Compound	Symmetry	Case	experiment	Theory	Result
KBaI3	Pnma	-	-	r2SCAN	hole mass (harmonic mean over directions) 1.151 m_e; energy relative to the P4/mbm structure -68.40 meV/atom
zinc-blende InP	-	biaxial ε_∥ = +2%, (001) plane	unstrained InP (F-43m): hole mass 0.64 m_e (weighted average)	PBE+D4	hole mass (harmonic mean over directions) 0.090 m_e; energy relative to the unstrained cell 5.180 meV/atom; mean in-plane stress, positive in tension 1.598 GPa